DFT results

When amorphous Zr50Pt35P15 is calculated with r2SCAN meta-GGA (remark: a learned potential made the glass; the density missed its lab check), the elastic modulus (E) is 92.907 GPa, the mean coordination by solid-angle shells is 11.485 and the mean bond length by solid-angle shells is 2.975 Å.